When the potassium nickel hydride K2NiH4 in No. 139 is calculated with PET-OMat-S (machine-learned potential), the incompressibility is 15 GPa.
We ran MACE-MPA-0 (machine-learned potential) on NaNbSe2 in P-6m2 and found that its incompressibility is 72 GPa.